Formula, Case, Theory, Remark, Result
"SiO2(101) (α-cristobalite, 4.9 single silanols/nm²)", "gain peak (mostly the O-H stretch of hydrogen-bonded OH bonded to Si) in the infrared difference spectrum (after less before, reacting groups only, field normal to the surface, 20 cm-1 line width) of the step O-SiMe3* + InMe3 → O-InMe2* + SiMe4 (earlier: SiMe3(NMe2) binds at O-H and loses NMe2 as HNMe2), in-plane cell area of 1.6 nm²", r²SCAN+rVV10, such values missed their lab check in r2SCAN+rVV10; the product may have lower forms, band position (harmonic approximation) 3484 1/cm
SnF4(001), "reaction Sn* + 4 F* + 2 CH3CN(g) → Sn vacancy + SnF4(CH3CN)2(g) at a top Sn atom (originally bonded to 6 F), 1.65 nm² cell", ωB97M-V//r²SCAN+rVV10, not checked against measurements, overall reaction energy per atom removed 2.98 eV
surface reaction Ta(CH3)(NH)Cl2* → Ta(NH)Cl2* + CH3* on the N termination of ε-phase TaN(10-11), -, rev-vdW-DF2, "the barrier may be far too high, as the path may not begin at the reactant's lowest pose; DFT didn't follow the whole path", "TS Ta···C distance (bond cleavage) 2.94 angstrom; magnitude of the imaginary frequency at the transition state in the rigid-slab approximation 106 1/cm; net charge on the adsorbate at the saddle point (Bader partitioning) -0.73 e; ZPE correction to Ea,fwd -0.04 eV"
pristine Ge(100) in the p(2×2) buckled-dimer reconstruction after an uptake of 0.8 HBr nm⁻², "recoil ejection of Br from the surface, topmost Br, bonded to 1 surface Ge atom, initial velocity along the outward normal, 1.28 nm² supercell, T = 0 K", PBEsol on r²SCAN geometries, the same calculation in r2SCAN missed its lab check on differences between elements' cohesive energies, unrelaxed removal energy of neutral Br (all atoms fixed) 3.47 eV
one Ne atom on free-standing monolayer 1H-WS2 with a vacancy of one W and three of its S neighbours (cut from the upper face), -, transition-state theory on RPBE-D3(0) on r²SCAN+rVV10 geometries, "not checked against measurements; the defect has reconstructed, with an atom moved to another site; rough, by a factor of ten or more; no tunnelling", "log10 of the through-sheet barrier-crossing rate (s⁻¹ per pore, from the gas phase at 1 bar, 25 °C) -39.6; log10 of the through-sheet barrier-crossing rate (s⁻¹ per pore, from the gas phase at 1 bar, 400 °C) -14.0"
amorphous InGaZnO4 with 6.9 OH per nm², "band of the bend of OH bonded to Ga (the lower in wavenumber of 2 such; one mode per cell) at the reacting site before the step O-ZrCl3* + H2O → O-ZrCl2(OH)* + HCl (earlier: ZrCl4 binds at O-H and loses Cl as HCl), 1.2 nm² cell", rev-vdW-DF2, "not checked against measurements; one small patch, and a learned potential made the glass; other bonds also changed, which the equation doesn't show", "infrared intensity I⊥ (per cell, field perpendicular to the surface plane) 9.1 km/mol"
the reaction Mo(N(CH3)2)4* → Mo(CH3NCH2)(N(CH3)2)3* + H* on Mo(321) precovered with 5.4 CH3 per nm², 1.67 nm² cell, r²SCAN+rVV10//rev-vdW-DF2, "the same calculation in rev-vdW-DF2 missed its lab check on clean surfaces' barriers; the layer rearranges into a higher form than its reference, and a lower one may exist; the search may have missed a lower arrangement of the layer", "ETS − EIS, with the adsorbed reactant as initial state 0.70 eV; Ea,app (from the gas-phase reactant) -1.87 eV; ΔEa,app (covered − clean), with gas-phase reference states 2.40 eV"
a Ge vacancy near the interface of SiO2 on Si0.75Ge0.25(110) strained to Si, "2.8 Å into the Si0.75Ge0.25 from interface 1, at a site bonded to 4 Si", r2SCAN, one site in one model; shallow levels aren't counted; the defect moves or rebonds away from this site; includes a wider rearrangement of the stack; its rebonding leaves an atom further out short of a bond, stable charge state at the VBM of Si0.75Ge0.25 0.00 e; lowest-energy charge state with the Fermi level at the Si0.75Ge0.25 CBM -3 e
non-crystalline In–Ga–Zn oxide with [In]:[Ga]:[Zn] = 2:1:3, "Ga atom (bonded to 4 O at 1.82 to 1.84 Å), pristine, quenched model 5", HSE06 on r²SCAN geometries, "such values missed their lab check; a learned potential made the glass; the sign means little, as η is near 1", ⁷¹Ga quadrupolar coupling constant C_Q 13.6 MHz
near-interface H interstitial in GeO2/Ge(111), "depth of 5.8 Å in amorphous GeO2 from interface 1, 1 O neighbor(s) in charge state +1, 1 O neighbor(s) in charge state -1", HISS, one site in one model; shallow levels aren't counted; includes a wider rearrangement of the stack; its depth differs with its charge, thermodynamically stable charge state across the entire band gap of Ge 1 e
shorted metal-ferroelectric-metal structure of Pca2_1 Hf0.5Zr0.5O2(001) with Ti-terminated TiN(111) as top and bottom electrodes, "8 cation layers, ordered alloy, rock-salt TiN pseudomorphic to the film, abrupt, single domain, P = 0 for cubic fluorite, electrode metal of the first plane at the top interface substituted by Pt, P pointing away from the top interface", PBEsol on r²SCAN+rVV10 geometries, not checked against measurements; an electrode reconstructed; the film became distorted at an interface; the reference film became distorted at an interface, shift in the top-interface electron SBH from the unmodified interface's 1.52 eV
baddeleyite-type HfO2, "defect pair of interstitial O and a Nb-for-Hf substitution, charge -2, spin 1/2, about C1 symmetry, nucleus: O with 1 Nb at 2.03 Å, 3 Hf at 2.11 to 2.82 Å and 1 O at 2.31 Å, 2.03 Å from the atom with the most spin", r²SCAN on HSE06 geometries, in a test radical the isotropic part was over 25% off the all-electron value, isotropic ¹⁷O HFCC -1.61 MHz; electron–nuclear dipolar coupling constant T for ¹⁷O (A∥ = A_iso + 2T) -3.97 MHz